| Crystal | System | Method | Remark | A_iso(¹¹⁵In) [MHz] | A_min(¹¹⁵In) (hyperfine principal value of smallest magnitude) [MHz] | Principal value of A(¹¹⁵In) with the second-largest magnitude [MHz] | Principal hyperfine parameter Aii of ¹¹⁵In (largest in magnitude) [MHz] |
|---|---|---|---|---|---|---|---|
| amorphous InZnO_x (In/Zn = 1/3) | In atom (neighbours O at 2.12, 2.12, 2.15 and 2.36 Å; nearest metal Zn at 2.91 Å; 1.93 Å from the defect) with the most spin in its sphere at an O vacancy (charge +1; the missing O was bonded to 1 In and 3 Zn; nearest metals In at 1.9 Å, Zn at 2.0 Å, Zn at 2.1 Å, Zn at 2.3 Å and Zn at 3.4 Å) | LAK on r2SCAN geometries | not checked against measurements; a learned potential made the glass; it may ionize in a larger cell; the isotropic part lacks core polarization; this form is never the stable one in HSE06 | 3284 | 3199 | 3204 | 3447 |
| amorphous InGaZnO_x (In/Ga/Zn molar ratio 1/4/1) | In atom (neighbours O at 2.05, 2.08, 2.11, 2.19 and 2.27 Å; nearest metal Ga at 2.92 Å; 3.87 Å from the defect) at an O vacancy (charge +1; the missing O was bonded to 3 Ga; nearest metals Ga at 1.8 Å, Ga at 2.0 Å, Ga at 2.2 Å, Ga at 3.1 Å and Zn at 3.1 Å) | r2SCAN | not checked against measurements; a learned potential made the glass; it may ionize in a larger cell; this method's Ga and In couplings were 30 to 70% too small in two measured radicals; the isotropic part lacks core polarization; this form is never the stable one in HSE06 | 212 | 210 | 210 | 217 |
| amorphous InGaZnO_x (In/Ga/Zn molar ratio 1/2/1) | In atom (neighbours O at 2.08, 2.09, 2.15, 2.28 and 2.31 Å; H at 2.03 Å; nearest metal In at 3.05 Å; 2.03 Å from the defect) with the most spin in its sphere at an O vacancy holding two H (charge +1; as H2; the missing O was bonded to 2 In, 1 Ga and 1 Zn; nearest metals Zn at 2.3 Å, In at 2.3 Å, In at 2.5 Å, Ga at 2.5 Å and In at 3.3 Å) | LAK on r2SCAN geometries | not checked against measurements; a learned potential made the glass; the isotropic part lacks core polarization; this form is never the stable one in HSE06 | 1310 | 1254 | 1262 | 1413 |
| amorphous InGaO_x (In/Ga = 1/5) | In atom (neighbours O at 2.08, 2.10, 2.11, 2.23, 2.24 and 2.33 Å; nearest metal Ga at 2.96 Å; 3.99 Å from the defect) at an O vacancy holding one H (charge 0; as H on metal; the missing O was bonded to 3 Ga; nearest metals Ga at 1.6 Å, Ga at 1.9 Å, Ga at 2.3 Å, Ga at 3.4 Å and Ga at 3.6 Å) | LAK on r2SCAN geometries | not checked against measurements; a learned potential made the glass; the isotropic part lacks core polarization; this form is never the stable one in HSE06 | 21.8 | 21.3 | 21.6 | 22.4 |
| amorphous InGaZnO4 | In atom (neighbours O at 2.09, 2.14 and 2.17 Å; H at 2.25 Å; nearest metal Zn at 2.79 Å; 1.63 Å from the defect) with the most spin in its sphere at an O vacancy holding one H (charge 0; as H on metal; the missing O was bonded to 1 In and 3 Zn; nearest metals In at 1.6 Å, Zn at 2.2 Å, Zn at 2.3 Å, Zn at 3.0 Å and In at 3.2 Å) | HSE06 on r2SCAN geometries | not checked against measurements; a learned potential made the glass; it may ionize in a larger cell; this method's Ga and In couplings were 30 to 70% too small in two measured radicals; the isotropic part lacks core polarization; this form is never the stable one in HSE06 | 4524 | 4450 | 4454 | 4669 |
| amorphous InGaZnO_x (In/Ga/Zn molar ratio 4/2/3) | In atom (neighbours O at 2.14, 2.19, 2.19, 2.19, 2.21 and 2.22 Å; nearest metal Zn at 3.28 Å; 3.43 Å from the defect) at interstitial H (charge 0; as H on metal; nearest metals Zn at 1.8 Å, In at 2.0 Å, Zn at 3.1 Å, In at 3.1 Å and Zn at 3.1 Å) | LAK on r2SCAN geometries | a learned potential made the glass; the structure isn't a minimum in HSE06; the isotropic part lacks core polarization; this form is never the stable one in HSE06 | -53.6 | -52.5 | -53.1 | -55.1 |
| amorphous InGaZnO_x (In/Ga/Zn molar ratio 3/1/2) | In atom (neighbours O at 2.05, 2.11, 2.17, 2.21 and 2.25 Å; nearest metal Zn at 3.09 Å; 4.68 Å from the defect) at an O vacancy (charge +1; the missing O was bonded to 2 In, 1 Ga and 1 Zn; nearest metals In at 1.7 Å, In at 1.9 Å, Ga at 2.2 Å, Zn at 3.0 Å and Ga at 3.4 Å) | HSE06 on r2SCAN geometries | not checked against measurements; a learned potential made the glass; it may ionize in a larger cell; this method's Ga and In couplings were 30 to 70% too small in two measured radicals; the isotropic part lacks core polarization; this form is never the stable one in HSE06 | 55.3 | 54.2 | 54.5 | 57.0 |
| amorphous InZnO_x (In/Zn = 2/1) | In atom (neighbours O at 2.14, 2.14, 2.19, 2.19, 2.20 and 2.31 Å; nearest metal Zn at 3.03 Å; 4.34 Å from the defect) at an O vacancy (charge +1; the missing O was bonded to 3 In; nearest metals In at 1.8 Å, In at 2.3 Å, In at 3.4 Å, In at 3.6 Å and In at 3.7 Å) | LAK on r2SCAN geometries | not checked against measurements; a learned potential made the glass; it may ionize in a larger cell; the isotropic part lacks core polarization; this form is never the stable one in HSE06 | 86.0 | 83.0 | 83.0 | 92.0 |